| crystal | case | method | remark | quadrupole coupling C_Q of ¹⁷O [MHz] |
|---|---|---|---|---|
| amorphous InGaZnO4 | O atom (bonded to 1 In, 1 Ga and 1 Zn; to 2 In, 1 Ga and 1 Zn without the defect; 3.79 Å from the defect) at interstitial H (charge +1; as a hydroxyl; nearest metals Zn at 2.5 Å, Ga at 2.5 Å, In at 2.6 Å, Zn at 2.6 Å and In at 2.9 Å) | LAK on r2SCAN geometries | such values missed their lab check; a learned potential made the glass; includes a lasting rearrangement of the glass | -2.42 |